SrCaTe2 (R3m) by PET-OMat-S (machine-learned potential) -> energy relative to the P4/mmm structure 49.81 meV/atom
Mg3BN3 (P63/m) by HSE06 (remark: doubtful: it includes the strain energy of another functional's geometry) -> energy relative to the P4/mmm structure -39.95 meV/atom